r2SCAN+rVV10 with HSE06 band edges gives the cubic zirconium dodecaboride (110)/orthorhombic dicalcium aluminate (010) interface (remark: this method failed a lab check: a barrier's change between two metals on one substrate) an electron injection barrier of 1.56 eV and a hole injection barrier of 3.72 eV.
r2SCAN+rVV10 with HSE06 band edges gives the cubic HfW2(100)/orthorhombic antimony trisulfide (100) interface (remark: this method failed a lab check: a barrier's change between two metals on one substrate) an electron injection barrier of 0.62 eV and a hole injection barrier of 1.16 eV.
r2SCAN+rVV10 with HSE06 band edges gives monolayer PdSe2 on VN(100) (remark: this method failed a lab check: a barrier's change between two contacts, against spectra) an electron injection barrier of 0.511 eV and a hole injection barrier of 1.734 eV.
r2SCAN with HSE06 band edges predicts that CaSi2 on Ge(110) has an electron injection barrier of 0.80 eV and a hole injection barrier of -0.15 eV.
r2SCAN+rVV10 with HSE06 band edges predicts that the cubic CoGa(110)/trigonal germanium dioxide (10-11) interface (remark: this method failed a lab check: a barrier's change between two metals on one substrate) has an electron injection barrier of 1.32 eV and a hole injection barrier of 4.11 eV.
r2SCAN+rVV10 with HSE06 band edges predicts that the cubic protactinium nitride (100)/rhombohedral aluminum fluoride (01-12) interface (remark: this method failed a lab check: a barrier's change between two metals on one substrate) has an electron injection barrier of 1.87 eV and a hole injection barrier of 8.87 eV.
r2SCAN with HSE06 band edges predicts that Ta2Se in contact with H-terminated diamond(001) (remark: this method failed its lab check) has an electron injection barrier of 4.89 eV and a hole injection barrier of 0.40 eV.
r2SCAN with HSE06 band edges gives VNi2Ga in contact with gallium nitride (10-10) (remark: this method failed its lab check) an electron injection barrier of 0.93 eV and a hole injection barrier of 2.23 eV.
r2SCAN+rVV10 with HSE06 band edges gives the rhombohedral trinickel diselenide (10-11)/hexagonal tungsten diselenide (0001) interface (remark: this method failed a lab check: a barrier's change between two metals on one substrate) an electron injection barrier of 0.85 eV and a hole injection barrier of 0.57 eV.
r2SCAN+rVV10 with HSE06 band edges predicts that the rhombohedral Bi4Se3(0001)/orthorhombic strontium carbonate (100) interface (remark: this method failed a lab check: a barrier's change between two metals on one substrate) has an electron injection barrier of 3.39 eV and a hole injection barrier of 3.01 eV.
r2SCAN with HSE06 band edges gives HfGa3 in contact with c-BN(001) (remark: this method failed its lab check) an electron injection barrier of 2.77 eV and a hole injection barrier of 3.01 eV.
r2SCAN with HSE06 band edges predicts that Ru2Si in contact with gallium phosphide (110) (remark: this method failed a lab check: a barrier's change between two contacts on one III–V crystal; this method failed a lab check: a barrier's change between two nitrides or other such compounds on Si or Ge) has an electron injection barrier of 1.36 eV and a hole injection barrier of 0.88 eV.